1. Bi2InSbS2Te4, Zr substituting for Bi (site 2 of 2) in a sheet, 1 in 4: GGA-PBEsol (remark: doubtful: the moment doesn't fit the electron count, so bands are partly filled on this k-mesh) cell spin magnetic moment 0.773 Bohr magnetons, maximum spin magnetic moment on a single atom 0.135 Bohr magnetons
2. Fe3Co2 (Fmmm): GGA-PBEsol cell volume per atom 11 Å3/atom